Formula & Space group & System & Functional & Result \\
\hline
Tl2MgCl2I2 & I4/mmm & at 1.5 GPa & PBEsol & volume 28.8 Å³/atom \\
Ca2Sc3Se6 & C2/m & on the lattice of Ca2Sc3S6 & HISS & calculated electronic band gap 0.00 eV \\
CaIrPb2 & Cmcm & +2% biaxial strain in the (001) plane & SG4 & density of electronic states g(E) within roughly 0.2 eV on either side of the Fermi level 0.519 states/eV per atom \\
C6F8O4 & P-1 & at 4.5 GPa & vdW-DF3-opt2 & calculated lowest direct bandgap 3.015 eV \\
Zr2PtSi2 & Immm & - & PBEsol & K_0 178 GPa \\
HfMoS2Te2 & P-6m2 & - & SCAN & density of electronic states g(E) within roughly 0.2 eV on either side of the Fermi level 0.540 states/eV per atom \\
Co3Ni & I4/mmm & +2% uniaxial strain along [110], other dimensions held & MEAM (force field) & ΔE vs. the undeformed cell 4.468 meV atom⁻¹; stress along the uniaxial loading direction (positive for tension) 6.274 GPa \\
monoclinic carbon tetrabromide & - & at 2 GPa & HSE06+D3(BJ) & calculated lowest direct bandgap 3.927 eV; hole eff. mass (directional harmonic avg.) 3.708 mₑ \\
Nb5CoSi2 & P-4m2 & - & r2SCAN & K_0 195 GPa \\
C4H3BrN2 & P21/c & at 3 GPa & r2SCAN+D3(BJ) & hole eff. mass (directional harmonic avg.) 1.443 mₑ \\
HgPbTe2 & P-4m2 & - & MACE-MPA-0 (machine-learned potential) & C11 36.82 GPa; C12 24.77 GPa; C13 29.43 GPa; C33 38.79 GPa; C44 -8.41 GPa \\
VPt3 & P63/mmc & no spin & r2SCAN & density of electronic states g(E) within roughly 0.2 eV on either side of the Fermi level 1.159 states/eV per atom; ΔE with respect to the FM-initialized state 108.3 meV per V atom \\
HfCuIr2Co2Al2 & P-4m2 & -1.5% biaxial strain in the (001) plane & vdW-DF3-opt2 & density of electronic states g(E) within roughly 0.2 eV on either side of the Fermi level 0.406 states/eV per atom \\
Ti2Ir2Co2CdGa & P-4m2 & - & OFR2 & formation energy per atom -0.47 eV atom⁻¹ \\
pyrite-type GeN2 & Pa-3 & - & PET-OMat-S (machine-learned potential) & volume 8.9 Å³/atom \\
PbB2Te4 & I422 & - & HSE06 & calculated electronic band gap 1.41 eV \\